DFT results

Q: What does HSE06+D3 give for NbOBr2 (C2/m)?
A: The a-axis lattice constant is 14.39 Å, the b-axis length is 3.820 Å, the lattice parameter c is 6.996 Å, the calculated density is 4.810 g/cc, the mean NN distance is 2.264 Å and the conventional unit-cell parameter β is 105.2 °.